Simulation summary

Nb2 Sn1 Zr1 [#63] by DFT-r2SCAN -> interband ε_2 at 3 eV 16, interband ε_2 at 5 eV 10
Hf2Si [I4/mcm] by DFT-r2SCAN -> interband ε_2 at 3 eV 17, interband ε_2 at 5 eV 8.4
Ag4 Ba1 Ca2 Sr1 [#166] by DFT-r2SCAN -> interband ε_2 at 3 eV 6.4, interband ε_2 at 5 eV 3.4
Ag1 Sc1 Sn1 [#189] by DFT-r2SCAN -> interband ε_2 at 0.5 eV 22, interband ε_2 at 0.75 eV 22, interband ε_2 at 1 eV 30, interband ε_2 at 1.25 eV 27, interband ε_2 at 1.5 eV 23, interband ε_2 at 2 eV 23
Ru2 Si2 Sm1 [#139] by DFT-r2SCAN -> interband ε_2 at 3 eV 10, interband ε_2 at 5 eV 10
La6 S2 Se3 Te1 [#12] by r2SCAN+rVV10 -> interband ε_2 at 3 eV 2.1, interband ε_2 at 5 eV 7.3
Ir2 Ti3 W1 [#123] by DFT-r2SCAN -> interband ε_2 at 3 eV 18, interband ε_2 at 5 eV 15
Ga1 Rh7 [#225] by DFT-r2SCAN -> interband ε_2 at 0.5 eV 134, interband ε_2 at 0.75 eV 61, interband ε_2 at 1 eV 51, interband ε_2 at 1.25 eV 49, interband ε_2 at 1.5 eV 46, interband ε_2 at 2 eV 23
Ca6 Ga1 Zn5 [#65] by DFT-r2SCAN -> interband ε_2 at 0.5 eV 66, interband ε_2 at 0.75 eV 22, interband ε_2 at 1 eV 11, interband ε_2 at 1.25 eV 7.1, interband ε_2 at 1.5 eV 5.6, interband ε_2 at 2 eV 9.1
Ga2 Ge2 In1 [#139] by DFT-r2SCAN -> interband ε_2 at 0.5 eV 22, interband ε_2 at 0.75 eV 38, interband ε_2 at 1 eV 61, interband ε_2 at 1.25 eV 63, interband ε_2 at 1.5 eV 51, interband ε_2 at 2 eV 45
Ag1 Au2 Ca3 [#123] by DFT-r2SCAN -> interband ε_2 at 3 eV 5.0, interband ε_2 at 5 eV 4.9
Ca2Ni3IrGe4 [P-4m2] by DFT-r2SCAN -> interband ε_2 at 0.5 eV 54, interband ε_2 at 0.75 eV 50, interband ε_2 at 1 eV 44, interband ε_2 at 1.25 eV 33, interband ε_2 at 1.5 eV 24, interband ε_2 at 2 eV 14
Al3 Pt1 Zr2 [#166] by DFT-r2SCAN -> interband ε_2 at 3 eV 12, interband ε_2 at 5 eV 13
Ca3Mg2Al9 [Immm] by DFT-r2SCAN -> interband ε_2 at 3 eV 16, interband ε_2 at 5 eV 3.5
Al5 Cu1 Y6 [#65] by DFT-r2SCAN -> interband ε_2 at 0.5 eV 21, interband ε_2 at 0.75 eV 9.8, interband ε_2 at 1 eV 14, interband ε_2 at 1.25 eV 23, interband ε_2 at 1.5 eV 33, interband ε_2 at 2 eV 27
Ga1 Pt2 Si1 Y1 [#129] by DFT-r2SCAN -> interband ε_2 at 3 eV 7.5, interband ε_2 at 5 eV 8.5
Al2 C1 Fe4 Mn2 [#123] by DFT-r2SCAN -> interband ε_2 at 3 eV 12, interband ε_2 at 5 eV 7.6
As1 P1 [#11] by r2SCAN+rVV10 -> interband ε_2 at 3 eV 5.4, interband ε_2 at 5 eV 12
Au5 Cu1 [#123] by DFT-r2SCAN -> interband ε_2 at 3 eV 7.1, interband ε_2 at 5 eV 4.7
Mn1 Mo1 Sc2 [#99] by DFT-r2SCAN -> interband ε_2 at 3 eV 14, interband ε_2 at 5 eV 8.8
Nb4 Rh1 Ta3 [#123] by DFT-r2SCAN -> interband ε_2 at 0.5 eV 115, interband ε_2 at 0.75 eV 72, interband ε_2 at 1 eV 54, interband ε_2 at 1.25 eV 48, interband ε_2 at 1.5 eV 32, interband ε_2 at 2 eV 22
Co2 Ru1 Ta1 [#123] by DFT-r2SCAN -> interband ε_2 at 3 eV 25, interband ε_2 at 5 eV 11
Al4 Ni13 Y6 [#229] by DFT-r2SCAN -> interband ε_2 at 3 eV 12, interband ε_2 at 5 eV 6.1
Ni2AgGa2 [P4/mbm] by DFT-r2SCAN -> interband ε_2 at 0.5 eV 33, interband ε_2 at 0.75 eV 21, interband ε_2 at 1 eV 16, interband ε_2 at 1.25 eV 14, interband ε_2 at 1.5 eV 17, interband ε_2 at 2 eV 24
FeNi9Ga2 [P4/mmm] by DFT-r2SCAN -> interband ε_2 at 3 eV 11, interband ε_2 at 5 eV 6.1
Ge1 In3 La3 Rh2 [#189] by DFT-r2SCAN -> interband ε_2 at 3 eV 17, interband ε_2 at 5 eV 7.5
In1 Sb3 Zr5 [#193] by DFT-r2SCAN -> interband ε_2 at 0.5 eV 66, interband ε_2 at 0.75 eV 53, interband ε_2 at 1 eV 40, interband ε_2 at 1.25 eV 34, interband ε_2 at 1.5 eV 28, interband ε_2 at 2 eV 20
Sc1 Zn3 [#194] by DFT-r2SCAN -> interband ε_2 at 3 eV 13, interband ε_2 at 5 eV 10
Ba3Zn3Bi [P63/m] by DFT-r2SCAN -> interband ε_2 at 0.5 eV 12, interband ε_2 at 0.75 eV 23, interband ε_2 at 1 eV 28, interband ε_2 at 1.25 eV 18, interband ε_2 at 1.5 eV 14, interband ε_2 at 2 eV 13
As2 Ba1 Bi2 [#166] by r2SCAN+rVV10 -> interband ε_2 at 0.5 eV 56, interband ε_2 at 0.75 eV 37, interband ε_2 at 1 eV 19, interband ε_2 at 1.25 eV 11, interband ε_2 at 1.5 eV 11, interband ε_2 at 2 eV 14
Ni4 Si2 Zr1 [#136] by DFT-r2SCAN -> interband ε_2 at 3 eV 10, interband ε_2 at 5 eV 9.3
Ba2 P1 Pd6 Sb1 [#166] by DFT-r2SCAN -> interband ε_2 at 3 eV 8.6, interband ε_2 at 5 eV 4.8